Calculated properties

Ni₄SrO₈ (R3̄m) was studied in Meep, on r2SCAN+U with the gap of HSE06, where its wire-grid polarizer extinction ratio at 248 nm equals 25.4 dB and its optical transmission through the wire-grid polarizer (WGP) at 248 nm equals 44 %.

Within Meep, on r2SCAN, Ba3Bi5O12 (Ia-3d) is found to have a wire-grid polarizer extinction ratio at 248 nm of 11.4 dB and an optical transmission through the wire-grid polarizer (WGP) at 248 nm of 63 %.